Compound & Symmetry & Theory & Electron-phonon coupling constant λ & Electrons' mean free path at 300 K [nm] \\
\hline
CuPd2Pt & Cmmm & DFT-r2SCAN & 0.270 & 10.31 \\